Relaxed structures from a DFT study of these cases:
- an O vacancy with added H near the interface of SiO2 on GaN(1-100)
- an O vacancy near the interface of SiO2 on GaN(1-100)

They can include metastable forms and reference structures, such as a clean host or a free molecule. Learned potentials proposed many of the starting structures, and made any amorphous part.

A periodic cell (Ga80H5N80O69Si35, charge +2, net moment 1 μB), relaxed in r2SCAN:
269
Lattice="12.7344 0 0 0 10.3688 0 -0.7418 0.9081 25.2844" pbc="T T T"
N 10.901 4.688 0.423
Ga 10.913 2.717 0.596
N 4.58 4.819 0.64
Ga 10.944 7.922 0.636
Ga 1.4 8.037 0.588
N 10.859 9.877 0.644
N 1.466 10.028 0.603
Ga 1.413 2.788 0.7
N 7.719 4.609 0.719
N 1.405 4.739 0.68
Ga 7.745 8.002 0.697
Ga 4.6 2.865 0.811
Ga 4.552 8.037 0.784
N 4.625 9.994 0.832
N 7.703 9.966 0.914
Ga 7.738 2.692 0.953
Ga 12.526 0.228 1.493
Ga 12.49 5.417 1.468
N 12.518 2.179 1.587
Ga 9.351 5.354 1.551
Ga 2.977 5.472 1.597
N 9.356 7.302 1.629
N 12.559 7.369 1.586
Ga 9.354 0.2 1.72
Ga 2.991 0.268 1.693
N 9.413 2.146 1.737
N 2.99 2.219 1.702
Ga 6.172 5.416 1.66
N 2.924 7.413 1.672
N 6.16 7.357 1.688
Ga 6.152 0.252 1.838
N 6.119 2.192 1.848
Ga 12.523 2.819 3.42
N 2.985 4.805 3.449
N 9.364 4.769 3.434
N 12.521 4.781 3.361
Ga 12.545 8.002 3.417
N 12.541 9.966 3.385
Ga 2.98 2.849 3.511
Ga 9.387 2.817 3.526
N 6.164 4.795 3.511
Ga 2.952 8.019 3.496
Ga 6.168 7.993 3.518
Ga 9.366 7.965 3.459
N 9.366 9.923 3.533
N 2.978 9.976 3.512
Ga 6.161 2.846 3.614
N 6.16 9.942 3.623
Ga 1.367 5.427 4.342
Ga 10.963 5.417 4.348
Ga 1.365 0.247 4.37
Ga 7.786 0.226 4.447
Ga 10.976 0.221 4.377
N 1.37 2.203 4.402
N 10.977 2.178 4.432
Ga 4.56 5.44 4.405
Ga 7.783 5.419 4.39
N 1.368 7.378 4.424
N 4.55 7.385 4.436
N 7.776 7.364 4.426
N 10.972 7.367 4.398
Ga 4.552 0.244 4.458
N 4.549 2.198 4.482
N 7.788 2.185 4.467
Ga 1.383 2.84 6.227
Ga 10.961 2.835 6.245
N 1.388 4.795 6.216
N 10.963 4.79 6.22
Ga 1.386 8.02 6.248
Ga 7.778 8.013 6.249
Ga 10.972 8.012 6.228
N 1.386 9.977 6.233
N 10.966 9.967 6.237
Ga 4.571 2.847 6.283
Ga 7.786 2.838 6.276
N 4.577 4.799 6.262
N 7.78 4.79 6.25
Ga 4.564 8.02 6.264
N 4.565 9.971 6.294
N 7.782 9.965 6.285
Ga 2.973 5.439 7.147
Ga 9.38 5.432 7.149
Ga -0.194 10.615 7.149
Ga 6.179 10.616 7.147
N -0.191 2.2 7.189
N 2.971 2.2 7.183
N 6.18 2.204 7.197
N 9.375 2.201 7.208
Ga -0.192 5.434 7.155
Ga 6.184 5.435 7.153
N -0.182 7.385 7.218
N 2.97 7.392 7.222
N 6.168 7.384 7.179
N 9.383 7.383 7.169
Ga 2.967 10.616 7.158
Ga 9.381 10.615 7.158
Ga -0.199 2.859 8.997
Ga 2.987 2.853 8.985
Ga 6.197 2.866 9.006
Ga 9.369 2.857 9.027
N -0.184 4.811 9.028
N 2.987 4.804 9.009
N 6.196 4.813 9.022
N 9.385 4.804 9.009
Ga 6.175 8.021 8.999
Ga 9.39 8.037 8.983
N -0.197 9.975 9.006
N 2.982 9.983 9.027
N 6.188 9.975 8.989
N 9.372 9.993 9.011
Ga -0.17 8.02 9.053
Ga 2.977 8.027 9.058
N 1.405 2.196 9.918
N 4.594 2.201 9.929
Ga 4.585 5.448 9.898
Ga 7.809 5.439 9.93
Ga 1.409 5.464 9.933
N 7.788 7.391 9.887
Ga 1.369 10.608 9.887
Ga 4.617 10.616 9.852
Ga 10.957 10.636 9.917
Ga 7.767 10.652 9.886
N 7.759 2.238 9.993
N 10.96 2.225 9.968
Ga 10.954 5.441 9.955
N 4.576 7.398 9.994
N 10.967 7.394 9.969
N 1.417 7.409 10.096
Ga 1.395 2.905 11.683
Ga 4.609 2.877 11.708
N 4.607 4.809 11.75
Ga 7.802 8.081 11.661
N 4.633 9.962 11.732
N 7.739 10.035 11.705
N 10.967 9.996 11.749
Ga 7.766 2.89 11.828
Ga 10.961 2.893 11.783
N 1.417 4.844 11.783
N 7.841 4.82 11.802
N 10.938 4.835 11.821
Ga 4.613 8.006 11.834
Ga 10.96 8.042 11.777
N 1.369 9.931 11.787
Ga 1.409 7.988 12
Ga 3.005 10.611 12.283
N 2.988 2.129 12.593
Ga 6.23 5.459 12.631
N 6.274 7.395 12.64
Ga 9.352 10.63 12.616
N -0.126 2.203 12.653
N 9.367 2.194 12.678
N 9.335 7.468 12.684
Ga -0.222 10.605 12.73
Ga 6.204 10.598 12.742
Ga -0.204 5.434 12.755
Ga 3.014 5.403 12.77
Ga 9.385 5.485 12.849
N 6.096 2.217 12.865
N -0.237 7.379 12.91
N 3.101 7.429 13.063
H 9.409 2.474 13.66
O 6.28 4.584 14.248
O 6.056 9.588 14.246
O 9.136 9.833 14.212
Si 2.948 2.129 14.325
Si 0.021 2.876 14.262
O -0.11 4.458 14.282
Si 6.366 8.014 14.3
Si 9.221 8.236 14.289
O -0.161 9.678 14.296
Si 5.865 3.072 14.387
Si 12.171 8.139 14.521
H 3.775 4.23 14.572
O 9.576 5.088 14.62
H 3.495 0.861 14.839
O 4.111 3.287 14.755
Si 3.581 7.476 14.832
O 1.508 2.489 14.858
O 7.827 7.654 14.919
O 11.634 2.034 15.037
O 5.175 7.14 14.962
O 10.626 7.846 14.963
O 3.493 8.923 15.588
O 6.158 2.19 15.671
O 2.834 6.304 15.69
O 0.21 7.428 15.727
O 8.16 3.611 16.174
Si 9.428 4.616 16.158
Si 11.375 2.298 16.621
O 10.692 3.747 16.695
Si 7.183 2.576 16.895
O 10.515 1.066 17.172
Si 3.741 9.102 17.234
O 7.901 1.196 17.253
O 0.084 2.361 17.322
O 9.215 5.701 17.333
Si 2.701 6.293 17.352
Si -0.014 7.458 17.354
O 2.575 10.163 17.61
O 1.17 6.456 17.832
O 3.562 7.589 17.801
O 0.181 9.011 17.768
O 5.13 9.603 17.91
O 3.303 4.948 17.994
O 11.318 6.998 17.957
Si 9.225 0.99 18.144
O 6.47 3.213 18.18
Si 9.954 6.405 18.602
Si 1.318 9.802 18.589
O 9.142 9.931 18.81
Si 0.435 2.3 18.905
O 9.356 2.204 19.216
O 1.692 3.229 19.157
O 8.868 7.454 19.151
O 0.757 0.764 19.283
Si 3.059 4.018 19.321
O 4.253 2.957 19.463
Si 5.575 9.886 19.488
O 6.051 1.05 19.613
Si 5.823 2.632 19.561
O 11.904 2.842 19.726
O 1.894 8.758 19.652
Si 8.516 8.86 19.836
O 10.378 5.535 19.918
O 6.889 9.017 19.927
Si 10.51 2.339 20.369
O 4.259 9.704 20.436
O 2.955 4.884 20.67
O 10.76 0.858 20.915
O 6.507 3.272 20.877
Si 2.956 8.807 20.864
O 3.569 7.364 21.106
O 8.138 5.321 21.187
O 5.439 5.619 21.193
O 9.347 9.035 21.236
Si 9.732 5.032 21.331
O 10.016 3.437 21.436
Si 3.875 5.872 21.539
Si 6.706 4.702 21.606
O 12.028 9 21.751
Si 10.645 9.871 21.785
O 2.025 9.246 22.09
O 10.339 5.704 22.711
Si 0.55 9.33 22.768
O 3.481 5.707 23.115
O 0.283 10.912 23.113
O 6.711 4.655 23.223
O 10.51 10.399 23.301
O 8.21 11.033 23.829
O 2.624 0.882 23.851
O 5.427 11.057 23.894
O 8.277 6.603 23.958
Si 9.884 6.44 24.099
O 5.621 6.801 24.121
O 0.552 8.457 24.125
Si 9.746 1.025 24.282
Si 1.092 1.296 24.262
Si 6.905 5.856 24.275
O 10.099 2.589 24.365
O 0.802 2.862 24.379
Si 4.03 6.582 24.359
O 10.465 7.896 24.361
Si 4.029 1.29 24.505
O 3.453 8.059 24.51
H 7.044 8.707 24.475
Si 6.86 1.154 24.553
O 4.08 2.885 24.553
O 6.955 2.725 24.684
H 0.697 5.974 24.993

A periodic cell (Ga80H5N80O69Si35, charge +2, net moment 1 μB), relaxed in r2SCAN:
269
Lattice="12.7344 0 0 0 10.3688 0 -0.7418 0.9081 25.2844" pbc="T T T"
N 10.898 4.707 0.417
Ga 10.91 2.734 0.594
N 4.577 4.843 0.633
Ga 10.939 7.938 0.642
Ga 1.398 8.043 0.599
N 10.858 9.893 0.641
N 1.468 10.032 0.596
Ga 1.41 2.795 0.682
N 7.716 4.622 0.712
N 1.401 4.748 0.672
Ga 7.743 8.019 0.698
Ga 4.597 2.883 0.802
Ga 4.553 8.065 0.806
N 4.625 10.017 0.832
Ga 7.737 2.705 0.946
N 7.702 9.986 0.909
Ga 12.525 0.239 1.489
Ga 9.346 5.369 1.55
Ga 12.487 5.426 1.467
N 12.517 2.189 1.576
Ga 2.971 5.482 1.597
N 9.351 7.315 1.629
N 12.554 7.378 1.586
Ga 9.353 0.214 1.72
Ga 2.988 0.284 1.69
N 2.986 2.234 1.689
N 9.41 2.16 1.73
Ga 6.171 5.431 1.661
N 2.923 7.423 1.677
N 6.162 7.373 1.691
Ga 6.152 0.27 1.838
N 6.116 2.21 1.838
Ga 12.517 2.826 3.412
N 2.977 4.813 3.444
N 9.355 4.778 3.429
N 12.512 4.789 3.355
Ga 12.538 8.01 3.419
N 12.534 9.974 3.379
Ga 9.379 2.826 3.52
Ga 2.973 2.857 3.502
N 6.157 4.805 3.506
Ga 2.946 8.028 3.501
Ga 6.164 8.004 3.523
Ga 9.359 7.975 3.462
N 9.359 9.932 3.529
N 2.971 9.985 3.507
Ga 6.155 2.856 3.608
N 6.154 9.953 3.619
Ga 1.358 5.433 4.338
Ga 10.954 5.424 4.345
Ga 7.779 0.233 4.449
Ga 10.97 0.228 4.376
Ga 1.358 0.254 4.367
N 1.363 2.209 4.389
N 10.969 2.184 4.419
Ga 4.552 5.447 4.403
Ga 7.775 5.427 4.391
N 1.361 7.383 4.422
N 4.544 7.392 4.434
N 7.77 7.371 4.427
N 10.965 7.373 4.396
Ga 4.545 0.252 4.456
N 4.542 2.206 4.469
N 7.781 2.192 4.457
Ga 1.369 2.842 6.216
Ga 10.947 2.837 6.234
N 1.374 4.798 6.207
N 7.768 4.793 6.247
N 10.948 4.792 6.212
Ga 1.376 8.023 6.247
Ga 10.961 8.014 6.228
N 1.375 9.979 6.227
N 10.956 9.969 6.233
Ga 4.56 2.849 6.274
Ga 7.775 2.84 6.27
N 4.565 4.802 6.255
Ga 4.554 8.024 6.265
Ga 7.768 8.016 6.252
N 4.554 9.974 6.288
N 7.77 9.967 6.284
Ga -0.207 5.434 7.147
Ga 2.959 5.44 7.139
Ga 9.367 5.431 7.149
Ga -0.204 10.614 7.149
N -0.208 2.199 7.168
N 2.958 2.201 7.164
N 6.17 2.205 7.182
N 9.363 2.201 7.198
Ga 6.171 5.435 7.153
N -0.193 7.385 7.214
N 2.959 7.393 7.217
N 6.157 7.385 7.178
N 9.372 7.382 7.168
Ga 2.955 10.618 7.156
Ga 6.165 10.617 7.151
Ga 9.371 10.615 7.157
Ga 2.969 2.848 8.968
Ga 9.348 2.849 9.022
Ga -0.224 2.853 8.975
Ga 6.182 2.86 8.993
N -0.204 4.807 9.014
N 2.967 4.802 8.995
N 6.175 4.81 9.019
N 9.366 4.798 9.007
Ga -0.183 8.02 9.049
Ga 6.163 8.021 8.999
Ga 9.376 8.031 8.984
N -0.205 9.97 9.005
N 2.967 9.982 9.019
N 6.168 9.973 8.991
N 9.36 9.986 9.008
Ga 2.965 8.03 9.054
N 1.372 2.19 9.875
N 4.579 2.2 9.892
Ga 4.561 5.445 9.893
Ga 7.786 5.427 9.931
Ga 10.938 5.43 9.95
Ga 1.39 5.462 9.918
N 7.774 7.381 9.885
Ga 1.365 10.603 9.899
Ga 4.59 10.616 9.864
Ga 7.751 10.645 9.884
Ga 10.947 10.627 9.914
N 7.744 2.229 9.982
N 10.941 2.215 9.956
N 4.562 7.396 9.991
N 10.956 7.383 9.966
N 1.407 7.407 10.092
Ga 1.353 2.899 11.631
Ga 4.585 2.874 11.674
N 4.567 4.813 11.738
Ga 7.792 8.063 11.66
N 4.604 9.957 11.734
N 7.728 10.013 11.702
N 10.957 9.979 11.747
Ga 7.726 2.868 11.829
Ga 10.933 2.873 11.773
N 1.383 4.838 11.758
N 7.812 4.805 11.801
N 10.918 4.816 11.817
Ga 4.616 8.01 11.823
Ga 10.95 8.027 11.773
N 1.368 9.926 11.793
Ga 1.39 7.988 11.989
Ga 2.993 10.603 12.397
N 2.943 2.176 12.468
N -0.156 2.184 12.636
Ga 6.192 5.422 12.642
N 6.263 7.37 12.646
Ga 9.336 10.615 12.612
N 9.342 2.177 12.667
Ga -0.221 5.401 12.747
N 9.329 7.451 12.683
Ga -0.229 10.581 12.726
Ga 6.185 10.596 12.72
N 6.074 2.197 12.807
Ga 2.989 5.331 12.778
Ga 9.358 5.466 12.829
N -0.242 7.35 12.912
N 3.1 7.447 13.097
H 9.387 2.458 13.649
Si 2.921 2.086 14.186
Si 0.022 2.829 14.248
O 6.147 4.533 14.226
O 6.045 9.571 14.232
O 9.155 9.813 14.213
H 3.15 0.561 14.343
O -0.07 4.423 14.287
Si 6.384 8.005 14.289
Si 9.232 8.217 14.286
O -0.155 9.642 14.298
Si 5.748 3.003 14.371
Si 12.174 8.104 14.516
O 9.57 5.063 14.596
O 1.499 2.391 14.817
O 4.137 2.925 14.754
Si 3.638 7.554 14.783
O 7.835 7.642 14.923
O 11.626 2.002 15.04
O 5.187 7.151 14.999
O 10.632 7.817 14.97
H 2.466 5.582 15.311
O 6.361 2.169 15.581
O 3.499 8.927 15.629
O 0.214 7.368 15.731
O 2.871 6.333 15.8
Si 9.382 4.696 16.156
O 7.945 4.005 16.339
Si 11.366 2.297 16.614
O 10.472 3.612 16.667
Si 7.225 2.681 16.855
O 8.163 1.413 17.106
O 10.711 1.023 17.344
O 0.073 2.597 17.268
O 9.465 5.857 17.268
Si 3.825 9.184 17.25
Si 0.044 7.556 17.356
Si 2.761 6.367 17.589
O 0.324 9.127 17.591
O 2.7 10.281 17.62
O 3.633 7.67 17.835
O 1.213 6.543 17.899
O 5.219 9.635 17.939
O 11.434 7.189 18.119
Si 9.307 1.052 18.162
O 6.411 3.076 18.176
O 3.395 5.039 18.178
Si 1.373 9.937 18.507
Si 10.056 6.494 18.63
Si 0.415 2.436 18.843
O 9.013 9.999 18.785
O 0.767 0.893 19.15
O 1.657 3.374 19.132
O 8.923 7.5 19.159
O 9.372 2.229 19.273
O 4.193 2.784 19.381
Si 3.102 3.952 19.394
Si 5.783 2.562 19.569
O 1.848 8.892 19.612
Si 5.607 9.838 19.552
O 11.906 2.921 19.718
O 6.069 0.997 19.764
Si 8.528 8.893 19.843
O 10.41 5.566 19.926
O 6.9 8.952 19.986
Si 10.547 2.373 20.395
O 4.277 9.564 20.455
O 6.38 3.351 20.846
O 3.109 4.65 20.829
Si 2.908 8.742 20.816
O 10.853 0.886 20.905
O 3.337 7.203 20.861
O 8.146 5.305 21.16
O 5.47 5.773 21.216
O 9.378 9.101 21.22
Si 9.746 5.055 21.332
O 10.056 3.465 21.466
Si 3.88 5.865 21.539
Si 6.687 4.759 21.586
O 12.039 8.988 21.76
Si 10.686 9.906 21.785
O 2.038 9.136 22.097
O 10.339 5.743 22.705
Si 0.565 9.291 22.779
O 3.471 5.812 23.108
O 0.322 10.88 23.097
O 6.693 4.683 23.202
O 10.531 10.443 23.292
O 2.637 0.881 23.84
O 8.215 11.046 23.825
O 8.273 6.612 23.945
O 5.433 11.075 23.889
Si 9.88 6.465 24.1
O 5.627 6.831 24.129
O 0.552 8.433 24.143
Si 9.748 1.045 24.282
Si 1.103 1.287 24.254
Si 6.901 5.872 24.27
O 10.095 2.61 24.363
O 0.798 2.852 24.364
Si 4.037 6.635 24.374
O 10.448 7.926 24.357
Si 6.865 1.172 24.549
Si 4.034 1.304 24.501
O 4.074 2.901 24.543
O 3.47 8.115 24.519
H 7.051 8.727 24.475
O 6.959 2.745 24.671
H 0.693 5.995 24.99

A periodic cell (Ga80H5N80O69Si35, charge +3), relaxed in r2SCAN:
269
Lattice="12.7344 0 0 0 10.3688 0 -0.7418 0.9081 25.2844" pbc="T T T"
N 10.91 4.696 0.425
Ga 10.922 2.724 0.598
N 4.588 4.83 0.642
Ga 10.952 7.928 0.637
Ga 1.41 8.041 0.587
N 10.869 9.884 0.641
N 1.476 10.031 0.603
Ga 1.423 2.792 0.699
N 7.727 4.619 0.725
N 1.414 4.743 0.683
Ga 7.754 8.011 0.703
Ga 4.608 2.873 0.811
Ga 4.562 8.051 0.797
N 4.634 10.005 0.838
N 7.712 9.975 0.918
Ga 7.748 2.699 0.954
Ga 12.535 0.234 1.492
Ga 12.499 5.422 1.47
N 12.528 2.183 1.589
Ga 9.36 5.362 1.554
Ga 2.984 5.477 1.601
N 9.366 7.309 1.634
N 12.569 7.374 1.587
Ga 9.365 0.206 1.722
Ga 2.998 0.276 1.696
N 2.998 2.227 1.705
N 9.422 2.152 1.739
Ga 6.181 5.424 1.666
N 2.932 7.419 1.679
N 6.17 7.365 1.696
Ga 6.162 0.261 1.843
N 6.128 2.202 1.85
Ga 12.532 2.823 3.42
N 9.374 4.774 3.439
N 12.531 4.786 3.366
Ga 12.554 8.007 3.418
N 12.549 9.971 3.39
Ga 9.396 2.821 3.526
Ga 2.99 2.854 3.513
N 2.994 4.81 3.456
N 6.173 4.801 3.518
Ga 2.961 8.025 3.501
Ga 6.178 8.001 3.524
Ga 9.376 7.972 3.462
N 9.375 9.929 3.538
N 2.987 9.981 3.519
Ga 6.171 2.852 3.616
N 6.17 9.949 3.631
Ga 1.375 5.432 4.343
Ga 10.973 5.422 4.348
Ga 10.984 0.226 4.381
Ga 1.373 0.252 4.373
N 1.379 2.208 4.407
N 10.985 2.183 4.436
Ga 4.569 5.446 4.407
Ga 7.794 5.425 4.392
N 1.377 7.382 4.432
N 4.559 7.391 4.445
N 7.786 7.369 4.434
N 10.982 7.372 4.405
Ga 7.796 0.231 4.453
Ga 4.562 0.25 4.462
N 4.559 2.204 4.487
N 7.798 2.19 4.472
Ga 1.39 2.844 6.227
Ga 10.967 2.838 6.245
N 1.397 4.8 6.226
N 10.973 4.794 6.226
Ga 10.977 8.018 6.23
N 1.395 9.982 6.244
N 10.973 9.971 6.248
Ga 7.798 2.841 6.279
Ga 4.584 2.851 6.285
N 4.588 4.804 6.271
N 7.792 4.795 6.257
Ga 1.395 8.026 6.25
Ga 4.576 8.027 6.268
Ga 7.789 8.02 6.253
N 4.575 9.976 6.305
N 7.791 9.97 6.298
Ga 2.984 5.445 7.143
N -0.186 2.204 7.191
N 2.981 2.206 7.186
N 6.192 2.209 7.204
N 9.384 2.206 7.219
Ga -0.185 5.438 7.152
Ga 6.199 5.44 7.151
Ga 9.391 5.437 7.151
N -0.174 7.388 7.227
N 2.979 7.397 7.232
N 6.179 7.389 7.192
N 9.391 7.389 7.184
Ga -0.188 10.62 7.153
Ga 2.977 10.622 7.161
Ga 6.189 10.623 7.157
Ga 9.389 10.62 7.17
Ga -0.201 2.857 8.994
Ga 3.001 2.854 8.982
Ga 6.215 2.864 9.01
Ga 9.373 2.858 9.037
N -0.177 4.813 9.04
N 3.002 4.81 9.022
N 6.216 4.815 9.03
N 9.398 4.808 9.014
Ga -0.173 8.03 9.048
Ga 6.197 8.033 9.002
Ga 9.394 8.045 8.993
N -0.191 9.98 9.021
N 2.992 9.991 9.044
N 6.197 9.982 9.011
N 9.378 9.999 9.034
Ga 2.99 8.039 9.056
N 1.407 2.206 9.906
N 4.607 2.213 9.929
Ga 7.828 5.445 9.934
Ga 1.411 5.465 9.908
Ga 4.617 5.453 9.873
N 7.797 7.4 9.915
Ga 1.378 10.619 9.889
Ga 4.625 10.629 9.866
Ga 10.963 10.642 9.934
Ga 7.774 10.659 9.914
N 7.77 2.243 10.013
N 10.967 2.228 9.981
Ga 10.958 5.445 9.96
N 4.587 7.401 10.007
N 10.975 7.399 9.985
N 1.426 7.407 10.1
Ga 1.405 2.886 11.67
Ga 4.62 2.857 11.72
Ga 7.816 8.093 11.689
N 7.737 10.043 11.745
Ga 10.962 2.889 11.794
N 1.445 4.846 11.811
N 4.634 4.816 11.766
N 7.864 4.823 11.796
N 10.952 4.834 11.83
Ga 4.673 8.044 11.817
Ga 10.949 8.055 11.784
N 1.375 9.943 11.809
N 4.635 9.975 11.767
N 10.977 10.005 11.78
Ga 7.759 2.887 11.857
Ga 1.365 8.021 11.961
Ga 3.006 10.639 12.319
N 2.98 2.146 12.544
Ga 3.06 5.508 12.502
N -0.113 2.224 12.659
N 9.373 2.2 12.7
Ga 6.277 5.46 12.651
N 6.28 7.394 12.677
N 9.348 7.467 12.717
Ga 9.354 10.637 12.651
Ga -0.21 5.431 12.76
Ga -0.214 10.624 12.761
Ga 6.207 10.631 12.794
N 6.102 2.247 12.88
Ga 9.392 5.477 12.858
N -0.226 7.375 12.921
N 3.11 7.379 13.086
H 9.414 2.486 13.681
O 9.16 9.821 14.246
Si 3.026 2.251 14.291
Si 0.069 2.895 14.271
O -0.034 4.49 14.3
O 6.391 4.616 14.254
Si 6.376 8 14.336
Si 9.239 8.226 14.324
O 6.039 9.566 14.278
O -0.12 9.661 14.322
Si 5.753 3.17 14.4
O 4.104 3.433 14.522
Si 12.184 8.132 14.514
O 9.612 5.108 14.629
H 3.53 0.942 14.771
O 1.553 2.506 14.837
Si 3.612 7.556 14.795
O 11.656 2.063 15.023
O 5.151 7.124 15.018
O 7.837 7.646 14.954
O 10.66 7.843 15.003
H 1.63 6.656 15.555
O 3.483 8.976 15.556
O 6.082 2.296 15.697
O 2.634 6.432 15.702
O 0.262 7.368 15.725
O 8.189 3.61 16.183
Si 9.441 4.623 16.161
Si 11.37 2.313 16.605
O 10.725 3.778 16.692
Si 7.158 2.611 16.883
O 10.479 1.093 17.13
O 7.859 1.213 17.233
Si 3.763 9.192 17.206
O 0.081 2.346 17.306
O 9.227 5.719 17.329
Si -0.036 7.505 17.388
Si 2.715 6.362 17.524
O 2.57 10.212 17.572
O 3.62 7.649 17.747
O 0.185 9.066 17.703
O 1.17 6.526 17.889
O 5.144 9.672 17.886
O 11.31 7.032 17.966
Si 9.193 1.01 18.113
O 3.333 5.014 18.067
O 6.497 3.244 18.203
Si 9.938 6.413 18.612
Si 1.317 9.855 18.559
O 9.128 9.944 18.774
Si 0.422 2.33 18.889
O 1.675 3.28 19.109
O 8.861 7.47 19.146
O 9.345 2.211 19.197
O 0.77 0.799 19.281
O 4.246 2.912 19.401
Si 3.071 3.989 19.352
Si 5.584 9.905 19.485
O 6.063 1.061 19.64
Si 5.83 2.643 19.561
O 1.889 8.781 19.59
O 11.889 2.868 19.7
Si 8.517 8.884 19.821
O 10.379 5.55 19.921
O 6.887 9.022 19.906
Si 10.5 2.348 20.349
O 4.256 9.672 20.405
O 2.995 4.797 20.728
Si 2.939 8.791 20.825
O 10.777 0.868 20.886
O 6.456 3.303 20.89
O 3.486 7.307 20.982
O 8.136 5.324 21.181
O 5.447 5.675 21.203
O 9.349 9.064 21.215
Si 9.73 5.038 21.336
O 10.011 3.441 21.421
Si 3.875 5.873 21.544
Si 6.699 4.73 21.615
O 12.03 9.009 21.742
Si 10.652 9.891 21.774
O 2.018 9.222 22.055
O 10.34 5.708 22.71
Si 0.552 9.329 22.763
O 3.477 5.761 23.114
O 0.302 10.913 23.104
O 6.706 4.673 23.228
O 10.518 10.425 23.284
O 2.637 0.875 23.849
O 8.217 11.04 23.832
O 5.436 11.064 23.898
O 8.285 6.609 23.959
Si 9.891 6.448 24.103
O 5.629 6.818 24.13
O 0.564 8.46 24.121
Si 9.753 1.037 24.281
Si 1.105 1.295 24.261
Si 6.911 5.87 24.284
O 10.105 2.601 24.365
O 0.815 2.861 24.378
Si 4.039 6.608 24.372
O 10.472 7.906 24.358
Si 4.037 1.295 24.508
O 3.464 8.086 24.517
H 7.057 8.715 24.481
Si 6.868 1.163 24.556
O 4.08 2.891 24.553
O 6.962 2.735 24.684
H 0.707 5.98 24.997
